DFT results

[DFT-r2SCAN] hcp In: min. optical phonon freq. at Γ (imag. as negative) = 34.48 cm^-1
[DFT-PBEsol] ZnS (P6₃mc, no. 186), uniaxial strain ε = -0.5% along [1-100]: min. optical phonon freq. at Γ (imag. as negative) = 17.51 cm^-1
[DFT-PBEsol] beta-Sn (I4₁/amd, no. 141), (110) biaxial strain, ε = +1%: min. optical phonon freq. at Γ (imag. as negative) = 44.59 cm^-1
[DFT-r2SCAN] alpha-InCuSe₂, uniaxial strain ε = +0.8% along [110]: min. optical phonon freq. at Γ (imag. as negative) = 57.97 cm^-1, direction-averaged lattice contribution to the thermal conductivity at 300 K = 7.489 W/m·K, κL perpendicular to c at 300 K = 7.500 W/m·K, lattice contribution to the c-axis thermal conductivity at 300 K = 7.466 W/m·K, mean κ_lat of the monoisotopic crystal at T = 300 K = 7.529 W/m·K [lab value: unstrained InCuSe2 (I-42d): thermal conductivity = 3.7 W/(m K) (298 K); unstrained InCuSe2 (chalcopyrite, I-42d): thermal conductivity = 3.7 W/(m K) (300 K)]
[DFT-r2SCAN] rhombohedral TaBiBa₂O₆, pressure: 5 GPa: min. optical phonon freq. at Γ (imag. as negative) = 28.22 cm^-1, direction-averaged optical dielectric constant = 5.146, long-wavelength refractive index n∞ averaged over polarisation directions = 2.268, extraordinary minus ordinary refractive index = -0.024
[SevenNet-l3i5 (machine-learned potential)] HfSiO₄ (I4₁/amd, no. 141), (110) biaxial strain, ε = +2%: min. optical phonon freq. at Γ (imag. as negative) = 127.8 cm^-1
[DFT-r2SCAN] Zn₂CdMgS₄ (R3m, no. 160): min. optical phonon freq. at Γ (imag. as negative) = 38.17 cm^-1, κL perpendicular to c at 300 K = 10.52 W/m·K
[DFT-r2SCAN] Ga₅In₂P₆Sb (R3m, no. 160), with the lattice vectors of In₂Ga₅As₆Sb: min. optical phonon freq. at Γ (imag. as negative) = 35.64 cm^-1
[DFT-r2SCAN] Pt₂Sn₂S₇Te (Cm, no. 8): min. optical phonon freq. at Γ (imag. as negative) = 71.24 cm^-1
[MACE-MPA-0+D3(BJ) (machine-learned potential)] ScIn2AlO6 (C2/m): min. optical phonon freq. at Γ (imag. as negative) = 51.71 cm^-1
[PET-OMat-S (machine-learned potential)] CsIO₃ (Pmn2₁, no. 31): min. optical phonon freq. at Γ (imag. as negative) = 25.16 cm^-1
[rVV10] GeIn₂Te₄ (R-3m, no. 166), with the lattice vectors of GeBi₂Te₄: min. optical phonon freq. at Γ (imag. as negative) = -69.22 cm^-1